Task: estimate the r2SCAN+rVV10 result for a surface N atom (bonded to 3 H and Al; donating an H bond to Cl, donating 2 H bonds to N; 0.1 Å below the adsorbate-free surface's top heavy atom) beside reacted HCl (split into Cl (with no bond to the surface) and H (on N)) on AlN(0001), with NH2 on three in four of the top Al atoms and NH3 on the rest (coverage 1.00 per nm²) (remark: the slab has an unscreened polarization field; other products may be lower).
Answer: shortest bond length N-H 1.02 Å, longest bond length N-H 1.05 Å, bond length N-Al 1.92 Å, shortest hydrogen-bond length from H to its acceptor (donated to N) 1.81 Å and hydrogen-bond length from H to its acceptor (donated to Cl) 2.00 Å

Task: estimate the r2SCAN+rVV10 result for a surface N atom (bonded to 2 H and 2 Si; donating 2 H bonds to N; 1.4 Å below the adsorbate-free surface's top heavy atom) beside the adsorbed product of the step N-H* + WCl5 → N-WCl4* + HCl on β-Si3N4(0001) with 6.0 NH2 and 6.0 NH per nm² (coverage 0.67 per nm²) (remark: the product may have lower forms).
Answer: shortest bond length N-H 1.03 Å, longest bond length N-H 1.05 Å, shortest bond length N-Si 1.81 Å, longest bond length N-Si 1.84 Å and shortest hydrogen-bond length from H to its acceptor (donated to N) 1.89 Å

Task: estimate the r2SCAN+rVV10 result for a surface N atom (bonded to 2 H and Si, and to In of the adsorbate; donating an H bond to N; 0.1 Å below the adsorbate-free surface's top heavy atom) beside intact adsorbed InMe3 on NH2- and H-passivated Si(100)-2×1 (one of each per dimer, NH2 lining one side of the row and H the other) (coverage 0.85 per nm²).
Answer: shortest bond length N-H 1.02 Å, longest bond length N-H 1.03 Å, bond length N-Si 1.80 Å, bond length N-In (to the adsorbate) 2.39 Å and hydrogen-bond length from H to its acceptor (donated to N) 2.30 Å

Q: What does r2SCAN+rVV10 give for an N atom (in CH5AlN; bonded to 2 H and Al; accepting an H bond from O) of the adsorbed product of the step O-AlMe2* + NH3 → O-AlMe(NH2)* + CH4 (earlier: AlMe3 monomer binds at O-H and loses Me as CH4) on α-cristobalite SiO2(101) with 4.9 single silanols per nm² (coverage 0.61 per nm²) (remark: the product may have lower forms)?
A: The shortest bond length N-H is 1.01 Å, the longest bond length N-H is 1.02 Å, the bond length N-Al is 1.85 Å, the hydrogen-bond length from H to its acceptor (accepted from O) is 1.60 Å and the height above the adsorbate-free surface's top heavy atom is 1.3 Å.

Q: What does r2SCAN+rVV10 give for an N atom (bonded to 2 H and C, and to Zr of the surface; donating an H bond to O) of intact adsorbed aniline on hydroxylated (-111) surface of monoclinic ZrO2 with 4.5 bridging OH groups per nm² (coverage 0.75 per nm²) (remark: a bond of the surface opens)?
A: The shortest bond length N-H is 1.02 Å, the longest bond length N-H is 1.04 Å, the bond length N-C is 1.42 Å, the bond length N-Zr (to the surface) is 2.44 Å, the hydrogen-bond length from H to its acceptor (donated to O) is 1.84 Å and the height above the adsorbate-free surface's top heavy atom is 0.7 Å.